Calculated properties

TiRh$_2$Al$_3$ (space group P4/mmm, no. 123), +1.5% equibiaxial strain in (001), other strain components zero by GGA-PBEsol => density of states within about 0.2 eV of the Fermi level 0.419 states/eV per atom, energy relative to the unstrained cell 7.256 meV/atom, mean in-plane stress, positive in tension 5.409 GPa
Rh2Fe3 (space group I4/mmm) by DFT-LDA => density of states within about 0.2 eV of the Fermi level 1.197 states/eV per atom, spin polarisation near the Fermi level -41.94 %, largest spin moment on one atom 3.000 μB
ScTiRh (space group P4/nmm, no. 129) by r2SCAN meta-GGA => density of states within about 0.2 eV of the Fermi level 0.744 states/eV per atom, Drude plasma energy (mean over directions) 2.431 eV, Drude plasma energy (in the basal plane) 2.577 eV, Drude plasma energy (along c) 2.110 eV, resistivity times mean free path, ρλ (mean over directions) 18.70 10⁻¹⁶ Ω m², resistivity times mean free path, ρλ (in the basal plane) 16.52 10⁻¹⁶ Ω m²
TiNiSi (space group C2/m, no. 12) by r2SCAN meta-GGA => density of states within about 0.2 eV of the Fermi level 0.679 states/eV per atom, Drude plasma energy (mean over directions) 3.364 eV, resistivity times mean free path, ρλ (mean over directions) 13.00 10⁻¹⁶ Ω m²
MgAuZn (space group Pm, no. 6) by HISS => density of states within about 0.2 eV of the Fermi level 0.239 states/eV per atom
Ag$_2$CuAl (space group Pmmm, no. 47) by GGA-PBEsol => density of states within about 0.2 eV of the Fermi level 0.278 states/eV per atom, mean Fermi velocity 11.07 10⁵ m/s, shear modulus (Hill average) 31.71 GPa, Young's modulus (Hill average) 87.73 GPa, Drude plasma energy (mean over directions) 8.391 eV, resistivity times mean free path, ρλ (mean over directions) 8.450 10⁻¹⁶ Ω m²
YGaH6 (space group R-3m), on the lattice of YRhH6 by GGA-PBEsol => density of states within about 0.2 eV of the Fermi level 0.108 states/eV per atom
Ti$_2$Sn (space group I4/mmm, no. 139) by WC => density of states within about 0.2 eV of the Fermi level 1.093 states/eV per atom, mean Fermi velocity 1.860 10⁵ m/s
NiSn (space group P6$_3$/mmc, no. 194) by SG4 => density of states within about 0.2 eV of the Fermi level 0.524 states/eV per atom, mean Fermi velocity 6.930 10⁵ m/s
ZrPt$_4$Sn (space group F$\bar{4}$3m, no. 216), in the unit cell of ZrNi$_4$Sn by r2SCAN meta-GGA => density of states within about 0.2 eV of the Fermi level 0.278 states/eV per atom
AgCuSn$_2$ (space group P4/mmm, no. 123) by r2SCAN+SOC => density of states within about 0.2 eV of the Fermi level 0.314 states/eV per atom, mean Fermi velocity 10.03 10⁵ m/s
MnHgSe$_2$ (space group R$\bar{3}$m, no. 166) by GGA-PBEsol => density of states within about 0.2 eV of the Fermi level 0.356 states/eV per atom, mean Fermi velocity 3.438 10⁵ m/s, spin polarisation near the Fermi level -36.85 %, largest spin moment on one atom 2.671 μB